{"compound": "InAlTe3", "space_group": "R3m", "method": "optB88-vdW", "mean atomic volume [Å³ per atom]": 30.4}
{"compound": "MnP-type PtGe", "space_group": "Pnma", "system": "(110) surface, 9.4 Å film", "method": "HSE06", "WF [eV]": 4.73}
{"compound": "Mg3Ru2PtSn3", "space_group": "P-62m", "system": "(10-10) surface, 19.4 Å film", "method": "GGA-PBEsol", "surface formation energy [J/m^2]": 1.22}
{"compound": "TiPtSi", "space_group": "Pnma", "system": "neutral platinum-site vacancy (V_Pt), 24-atom cell, from the pure elements", "method": "GGA-PBEsol", "formation enthalpy [eV]": 3.00}
{"compound": "RbCl2", "space_group": "I4/mmm", "system": "fluorine-on-chlorine substitution (F_Cl) (6-fold site), 1 in 20", "method": "r2SCAN+rVV10", "substitutional energy [eV]": -1.15}
{"compound": "HfTiMnRh", "system": "(110) film, about 9 Å thick, with Re for the outermost Mn", "method": "HISS", "calculated energy band gap [eV]": 0.00}
{"compound": "V2CrMn", "space_group": "Fm-3m", "system": "neutral vanadium-site vacancy (v_V), 32-atom cell", "method": "r²SCAN", "mean outward relaxation of the nearest neighbours around the defect [Å]": -0.035, "displacement d_max of the most displaced host atom [Å]": 0.102}
{"compound": "In8Te3Se4S", "space_group": "P3m1", "system": "neutral indium-site vacancy (V_In) (site 4 of 8), 48-atom cell", "method": "r2SCAN+D3(BJ)", "calculated highest occupied to lowest unoccupied eigenvalue gap [eV]": 0.000, "calculated largest eigenvalue gap in the neighborhood of the Fermi level [eV]": 0.211}
{"compound": "MoP2", "space_group": "Cmc2_1", "method": "PET-OMAD-S (machine-learned potential)", "mean atomic volume [Å³ per atom]": 14.3}
{"compound": "Pb3S2Se(100)", "space_group": "Immm", "system": "10.5 Å film", "method": "HSEsol+SOC", "conduction band minimum below the vacuum level [eV]": 4.73}
{"compound": "MgZn6Se5Te2", "space_group": "R3m", "method": "HSE06", "calculated largest eigenvalue gap in the neighborhood of the Fermi level [eV]": 1.216, "calculated highest occupied to lowest unoccupied eigenvalue gap [eV]": 1.216}
{"compound": "BaSrZn2", "space_group": "P4/mmm", "method": "r²SCAN", "cell length a [Å]": 3.964, "lattice constant c [Å]": 8.009}
{"compound": "TiNiSi(10-10)", "space_group": "P-62m", "system": "15.7 Å film", "method": "HISS", "calculated energy band gap [eV]": 0.00}
{"compound": "CrAl", "space_group": "P4/nmm", "method": "PBEsol+DMFT", "largest screened d-shell local moment in the paramagnetic phase [Bohr magnetons]": 0.209, "maximum short-time (τ = 0) d-shell moment [Bohr magnetons]": 1.946}
{"compound": "AlB3N4", "space_group": "P-43m", "system": "neutral Al vacancy, 64-atom cell, from the pure elements", "method": "HSE06", "remark": "doubtful: it includes the strain energy of another functional's geometry", "formation enthalpy [eV]": 6.99}
{"compound": "Ba6GaBi2", "space_group": "P-62m", "method": "MS-PBEl", "remark": "doubtful: it includes the strain energy of another functional's geometry", "ΔHf [eV atom⁻¹]": -0.62}